First-principles data

* trigonal HfRb2F6(11-20) [P-3m1, no. 164], 9.1 Å thick: PBEsol electron affinity 2.0 eV
* monoclinic TlSrO2Br(010) [P21/m, no. 11], 4.4 Å thick: PBEsol+D3(BJ) electron affinity 3.3 eV
* InGaWO6 [P-421m], (100) surface, 7.0 Å film: r2SCAN+rVV10 (remark: doubtful: the cells may differ in a second way, such as a distortion that only some of them made, so their differences needn't come from the stated change) electron affinity 5.2 eV
* Ga2In2Se3Te, neutral selenium vacancy (site 2 of 3) in a sheet, 32-atom simulation cell: vdW-DF2 (remark: doubtful) electron affinity 4.9 eV
* tetragonal Li2KSbSe4(100) [I-42m, no. 121], 10.5 Å thick: mBEEF electron affinity 4.2 eV
* YSeO3F [P21/m], (010) surface, 3.5 Å film: r2SCAN+D3(BJ)-ATM electron affinity 2.3 eV
* triclinic AuSbS2(001) [P-1, no. 2], 11.9 Å thick: MGGAC electron affinity 4.5 eV
* orthorhombic ZrLi2O3(010) [Cmmm, no. 65], 4.7 Å thick: PBEsol electron affinity 2.2 eV
* SrGe2I6, two-dimensional crystal: PBEsol electron affinity 3.7 eV
* monoclinic SnGeSeTe(010) [Cc, no. 9], 8.4 Å thick: LDA electron affinity 4.3 eV
* orthorhombic Mg2GeSiN4(010) [Pmn21, no. 31], 11.4 Å thick: r2SCAN+D3(BJ)-ATM electron affinity 2.1 eV
* orthorhombic Zn4CdSeTe4(100) [Imm2, no. 44], 6.4 Å thick: r²SCAN electron affinity 3.5 eV
* monoclinic SnTl2HgI4(010) [C2/m, no. 12], 4.6 Å thick: HSE06 electron affinity 2.9 eV
* rhombohedral Al2In3Sb5(11-20) [R3m, no. 160], 9.0 Å thick: HSE06 electron affinity 3.8 eV
* Cd3S2Te [P3m1], (11-20) surface, 8.5 Å film: r²SCAN electron affinity 4.0 eV
* tetragonal AgLaOSe(100) [P4/nmm, no. 129], 10.2 Å thick: HISS+SOC electron affinity 2.4 eV
* hexagonal ZrMgSe2(11-20) [P63/mmc, no. 194], 9.3 Å thick: HISS electron affinity 3.5 eV
* orthorhombic Tl2O2ClBr [Pmm2, no. 25], two-dimensional crystal, 2L: PBEsol+D3 (remark: doubtful) electron affinity 6.4 eV
* Ba2HgPSb [P21/m], (100) surface, 7.6 Å film: LDA electron affinity 2.8 eV
* Ba2AgSbO6 [I4/m], (100) surface, 8.4 Å film: MS0 electron affinity 5.0 eV
* trigonal AlSiCN(11-20) [P3m1, no. 156], 6.2 Å thick: HSEsol electron affinity 2.7 eV
* tetragonal GaIn4As5(100) [I-4m2, no. 119], 6.4 Å thick: HSE06 electron affinity 4.4 eV
* CdO, (101)-oriented slab, approximately 10 Å thick, with Mg on the outermost Cd sites: LDA electron affinity 4.7 eV
* trigonal PbLi2F6(11-20) [P-31m, no. 162], 10.1 Å thick: vdW-DF3-opt2 electron affinity 7.4 eV
* trigonal Al3InP2Sb2(11-20) [P3m1, no. 156], 4.2 Å thick: r²SCAN electron affinity 3.6 eV
* Ruddlesden-Popper SnBa2O4(100) [I4/mmm, no. 139], 6.2 Å thick: HSE06 electron affinity 1.6 eV
* Ga8Te3Se5, two-dimensional crystal: mBEEF (remark: doubtful) electron affinity 4.1 eV
* monoclinic SiGe(010) [P21/m, no. 11], film thickness: 7.8 Å, termination: H: r²SCAN electron affinity 3.3 eV
* rhombohedral ZnCd4S4Te(11-20) [R3m, no. 160], 8.3 Å thick: PBEsol electron affinity 4.2 eV
* monoclinic WTiO5(010) [Cm, no. 8], 7.6 Å thick: HSE06 electron affinity 4.2 eV
* orthorhombic Ag2ClBr(010) [Fmm2, no. 42], 11.8 Å thick: HSE06 electron affinity 3.9 eV
* MgTe2 [Pnnm], (010) surface, 17.6 Å film: HISS+SOC electron affinity 3.7 eV